Simulation summary

Q: What does MACE-MPA-0 (machine-learned potential) give for monoclinic gallia(100) (d_slab = 11.9 Å)?
A: The surface formation energy is 0.44 J/m².

Task: estimate the PBEsol result for Cu2NCl [C2].
Answer: V/N 16.0 Å^3/atom

Q: What does PW91 give for the point defect V_Te⁰ (site 2 of 5) in Bi4P2SeTe5 [P3m1] (supercell size: 36 atoms, reference: pure elements)?
A: The formation energy E_f is 1.36 eV.

Task: estimate the PBEsol result for HfTa3(010) [Cmmm] (d_slab = 4.7 Å).
Answer: density of states N(E) averaged over approximately E_F ± 0.2 eV 1.772 states/eV per atom

Task: estimate the LDA result for rock-salt niobium(IV) carbide(001) [Fm-3m] (d_slab = 13.3 Å).
Answer: mean NN distance 2.160 Å, film thickness t from the outermost nuclear positions 11.16 Å and minimum nearest-neighbour distance 2.056 Å

Q: What does PBE+D3(BJ) give for HfS8Ti3 [P-3m1]?
A: The E_f is -1.47 eV/atom.

Q: What does LDA give for NiPtSi2(110) [P4mm] (d_slab = 4.6 Å) (remark: doubtful: it includes the strain energy of another functional's geometry)?
A: The surface formation energy is 1.08 J/m².

Task: estimate the PBE+D3 result for the (11-20) face of barium silicide (BaSi2) [P6/mmm] (d_slab = 4.1 Å) (remark: doubtful: it includes the strain energy of another functional's geometry).
Answer: surface formation energy 0.63 J/m²